Calculated properties

[r2SCAN0] CsKCa₂F₆ [R32, No. 155]: net moment = 0.00 μB/atom
[DFT-PBE] GeVO₄ [I4₁md, No. 109]: density = 5.24 g/cm³, energy above competing phases = 34 meV/atom, cohesive energy = 5.54 eV/atom
[DFT-r2SCAN] CeTh₇ [Fm3̄m, No. 225]: energy of formation = 0.01 eV/atom
[r2SCAN+U] Na₂LiFeF₆ [P2₁/c, No. 14]: net moment = 0.00 μB/atom
[DFT-r2SCAN] Tl₂ZnBr₄ [P4₂/mcm, No. 132]: net moment = 0.00 μB/atom
[DFT-PBE] Lu₇Ir₂Te₂ [Imm2, No. 44]: density = 11.10 g/cm³, energy above competing phases = -50 meV/atom, cohesive energy = 5.31 eV/atom, states at Fermi level = 0.59 per eV per atom
[DFT-PBE] NbCo₃B₂ [R3̄m, No. 166]: net moment = 0.00 μB/atom
[DFT-PBE] Pd₅Sn₃ [C2/c, No. 15]: volume = 18.2 Å³/atom